Computed values

Task: estimate the PBEsol result for Cd2OSe [I-42d].
Answer: volume per atom 21.4 Å³/atom

Q: What does SCAN+rVV10 give for Ga2Te4Se [C2/m] (remark: doubtful: the cell isn't fully relaxed)?
A: The volume per atom is 30.4 Å³/atom.

Task: estimate the r²SCAN+D3(BJ) result for TiAsSe4 [P2/m].
Answer: volume per atom 22.7 Å³/atom

Task: estimate the r2SCAN result for Cd3Zn3Se5Te [Cm].
Answer: volume per atom 26.7 Å³/atom

Task: estimate the HSE06+D3 result for Zr2I4BrCl [Pm].
Answer: volume per atom 38.5 Å³/atom

Task: estimate the PBEsol result for MgCu2SiTe2S2 [Pmn2_1].
Answer: volume per atom 22.3 Å³/atom

Q: What does PBEsol give for V2MoPd [P4/mmm]?
A: The volume per atom is 14.0 Å³/atom.

Task: estimate the PBEsol result for CaLa2Ag3Au3 [P-62m].
Answer: volume per atom 23.1 Å³/atom

Q: What does PBEsol give for TiCr2O6 [P-31m]?
A: The volume per atom is 9.5 Å³/atom.

Q: What does PBEsol give for Ca4RhAu3 [R-3m]?
A: The volume per atom is 21.8 Å³/atom.

Task: estimate the r2SCAN result for AgScCdAl [Pmmm].
Answer: volume per atom 19.2 Å³/atom

Q: What does r2SCAN give for RhZn2Al6 [P-62m]?
A: The volume per atom is 15.3 Å³/atom.

Task: estimate the r2SCAN result for Cu4ICl3 [P-43m].
Answer: volume per atom 21.1 Å³/atom

Q: What does HSE06 give for Pd4Ni4Sn3Ge [Cm] (remark: doubtful: it relaxed to a cell whose proportions differ from the given one's by over 8%)?
A: The volume per atom is 15.2 Å³/atom.

Q: What does r²SCAN+D3(BJ)-ATM+SOC give for Cs5KH4F2 [C2/m]?
A: The volume per atom is 28.2 Å³/atom.

Task: estimate the MACE-MPA-0 (machine-learned potential) result for Mg2HfTiP2N2 [P-1].
Answer: volume per atom 14.7 Å³/atom